Computed values

Q: What does DFT (PBE) give for Ag3Ca3SbPAs (space group #174) (remark: doubtful: it includes the strain energy of another functional's geometry)?
A: The ΔH_mix relative to Ca3Ag3P2As (P31m) and Ca3Ag3Sb2As (P31m) is 11.82 meV per atom.